According to LDA, substitutional B on the C site (B<sub>C</sub>) (site 2 of 2) in Si<sub>2</sub>CGe in P3m1 (doped with 25% boron) has a near-Fermi-level density of states (DOS, window half-width ≈ 0.4 eV) of 0.158 states/eV per atom.
According to r2SCAN+SOC, TaW3GeSi7 in Cm has a near-Fermi-level density of states (DOS, window half-width ≈ 0.4 eV) of 0.197 states/eV per atom.